Calculated properties

crystal & system & method & remark & result \\
\hline
amorphous GaZnO_x (Ga/Zn = 2/1) & Ga atom (bonded to 4 O at 1.80 to 1.92 Å), defect-free, melt-quenched sample 8 & r²SCAN & such values missed their lab check; a learned potential made the glass & quadrupole coupling C_Q of ⁷¹Ga 29.5 MHz; field-gradient asymmetry η 0.58 \\
otherwise H-covered Ge(001)-2×1 & reaction SiH2Cl2(g) → SiH2Cl* + Cl* (dissociative adsorption; SiH2Cl goes to the Ge atom and Cl to the Sn atom) at neighbouring atoms of two dimers in one row (bare Ge and bare Sn), 2.56 nm² cell & rev-vdW-DF2//r2SCAN+rVV10 & not checked against measurements & adsorption energy before reaction (negative if bound) -0.44 eV; reaction energy (from the separated reactants to the product) -1.28 eV \\
entrance-channel complex of the gas-phase HfH$_3$I + SiH$_4$ → HfH$_4$ + SiH$_3$I exchange reaction & multiplicity = 1 & PBE0-D3(BJ)//ωB97X-D3(BJ) & not checked against measurements & enthalpy at 298 K relative to the separated reactants -39.6 kJ/mol \\
dissociation of NH* into H* and N* on the Al-terminated ZrAl$_3$(110) surface of the D0₂₃ phase & - & optB88-vdW//rev-vdW-DF2 & the same calculation in rev-vdW-DF2 missed its lab check & activation barrier from the adsorbed reactant 1.43 eV \\
the aqueous equilibrium [V(H2O)6]³⁺ + C3H2O4²⁻ ⇌ [V(C3H2O4)(H2O)4]⁺ + 2 H2O & ligand, in any protonation state: malonate & r2SCAN-D4/SMD//B3LYP-D4 with no outer waters & the same calculation in ωB97M-V/SMD missed its lab check; the method's mean absolute error on like measurements is 10.1 log units & log10 of the binding constant at 25 °C 27.6 \\
clean Ag(111) single-crystal surface & ordered monolayer of the carboxylic acid C8H8O2 (R-COOH → RCOO* + ½ H2, R = benzyl), Γ = 4.63 molecules nm⁻², 2/cell & r2SCAN+rVV10 on rev-vdW-DF2 geometries & this kind of calculation missed its lab check; such changes were mostly too negative & change in work function on coating -0.12 eV \\
am-HfO$_2$ with a surface F concentration of 6.7 at./nm² & N atom (bonded to 3 H, and to Hf of the surface; donating an H bond to F) of intact adsorbed NH3, surface concentration Γ = 0.84 nm⁻² & r2SCAN on r2SCAN+rVV10 geometries & one small patch, and a learned potential made the glass; the surface is metastable, as it has a lower form; a bond of the surface opens & Bader charge of N (ground state) -1.28 e; Bader charge of N (with the core hole, counting its charge) -1.28 e; adsorbate's gain of Bader electrons with the core hole (which overstates the charge transfer) 0.15 \\
H-saturated Si(110) (one H per surface Si) after addition of 1.6 H/nm² & recoil ejection of H from the surface, outermost H coordinated to 1 Si of the surface, one run after a 3.901 eV kick straight out along the normal, lateral cell area 1.25 nm², 0 K & r2SCAN molecular dynamics & - & gain in potential energy (at 2.07 fs) 1.03 eV; gain in potential energy (at 4.69 fs) 2.41 eV; gain in potential energy (at 8.47 fs) 3.15 eV; gain in potential energy (at 13.69 fs) 3.46 eV \\